Computed values

Formula & Space group & Theory & Remark & Formation enthalpy [eV atom⁻¹] \\
\hline
ZnCdAc$_{4}$O$_{8}$ & Cmmm, #65 & r2SCAN meta-GGA & - & -2.9 \\
RbTeS$_{2}$ & P1, #1 & GGA-PBEsol & - & -0.5 \\
Zn$_{2}$Mo$_{3}$O$_{8}$ & P6$_{3}$mc, #186 & r2SCAN meta-GGA & doubtful: it includes the strain energy of another functional's geometry & -2.0 \\
B$_{4}$As$_{3}$P & P6$_{3}$mc, #186 & r²SCAN+D4 & doubtful: it includes the strain energy of another functional's geometry & -0.2 \\
Yb$_{2}$Sb$_{4}$O$_{8}$BrCl & I4/mmm, #139 & r2SCAN meta-GGA & - & -2.0 \\
BaSrZn$_{2}$O$_{4}$ & Amm2, #38 & HSE06 hybrid DFT & - & -2.1 \\
La9CoNi2Bi3 & P-3m1 & r2SCAN meta-GGA & - & -0.5 \\
Mg$_{2}$Y$_{2}$Pd$_{8}$Sn$_{3}$Pb & Cm, #8 & SevenNet-0 (machine-learned potential) & - & -0.7 \\
CaMg$_{3}$CuSe$_{5}$ & Imm2, #44 & PET-MAD-S 1.6 (machine-learned potential) & - & -1.3 \\
Hf$_{2}$ZnC & R-3m, #166 & r²SCAN-L & doubtful: it includes the strain energy of another functional's geometry & -0.7 \\
Zr$_{2}$TaC$_{2}$N & P3m1, #156 & MS-PBEl & doubtful: it includes the strain energy of another functional's geometry & -1.0 \\
SnPbSi4CGe5 & R3 & SG4 & doubtful: it includes the strain energy of another functional's geometry & 0.3 \\
ScVB4 & P6/mmm & r2SCAN meta-GGA & - & -0.9 \\
AlGaSeSTe & Cc, #9 & GGA-PBEsol & - & -0.6 \\
Ta$_{6}$TiC$_{7}$ & R-3m, #166 & GGA-PBEsol & - & -0.7 \\
Ti$_{6}$SiC$_{2}$N$_{2}$ & C2/m, #12 & GGA-PBEsol & - & -1.1 \\
YFe$_{4}$Sn$_{6}$ & I-42m, #121 & GGA-PBEsol & - & -0.2 \\
V3Cr2Ru & P4/mmm & GGA-PBEsol & - & -0.2 \\
Bi$_{2}$GeO$_{5}$ & Cmc2$_{1}$, #36 & WC & doubtful: it includes the strain energy of another functional's geometry & -1.5 \\
ZrTiNi2InSb & Fdd2 & PET-OMat-S (machine-learned potential) & - & -0.5 \\
ZnInGeAs$_{3}$ & Cm, #8 & r2SCAN meta-GGA & - & -0.3 \\
Yb$_{2}$Ni$_{4}$As$_{3}$P & Amm2, #38 & DFT-LDA & doubtful: it includes the strain energy of another functional's geometry & -0.9 \\
AgZnInTe3 & Cm & PET-OMat-S (machine-learned potential) & - & -0.3 \\
Ag$_{2}$WSe$_{4}$ & I-42m, #121 & vdW-DF3-opt1 & doubtful: it includes the strain energy of another functional's geometry & -0.2 \\